crystal; space group; system; functional; remark; result
Sr5Sn2P6; Pbam; -; r2SCAN+SOC; The undoped crystal's own electrons and holes change the coefficient by 10 μV/K or more up to 10¹⁸ per cm³ at 600 K and up to 10¹⁹ at 900 K, and the second set's often at heavier doping and lower temperature too. Those values, of which some even have their sign reversed, hang on the gap, and on giving electrons and holes the same relaxation time. r2SCAN usually makes a gap too narrow. HSE06 gives these bands a gap of 1.02 eV; "undoped conductivity over relaxation time (600 K) 0.0097 ×10¹⁸ per Ω m s; undoped conductivity over relaxation time (900 K) 0.15 ×10¹⁸ per Ω m s"
tetragonal BaPr2ZnO5; I4/mcm, no. 140; at a temperature of 600 K; DFT-r2SCAN; -; "lattice thermal conductivity (a) 1.7 W/(m K); lattice thermal conductivity (b) 1.7 W/(m K); lattice thermal conductivity (c) 1.8 W/(m K)"
orthorhombic LiNd2HO3; Immm, no. 71; -; DFT-r2SCAN; -; "rms displacement at 298 K (Li, a) 0.083 Å; rms displacement at 298 K (Li, b) 0.073 Å; rms displacement at 298 K (Li, c) 0.173 Å; rms displacement at 298 K (Nd, a) 0.062 Å; rms displacement at 298 K (Nd, b) 0.071 Å; rms displacement at 298 K (Nd, c) 0.057 Å"
monoclinic Ca2HfTiO6; P21/c, no. 14; n-type conduction; r2SCAN+SOC; -; "Seebeck coefficient at 600 K (doping 1e+18 per cm³) -752 μV/K; Seebeck coefficient at 600 K (doping 1e+19 per cm³) -554 μV/K; Seebeck coefficient at 600 K (doping 1e+20 per cm³) -359 μV/K; Seebeck coefficient at 600 K (doping 1e+21 per cm³) -177 μV/K"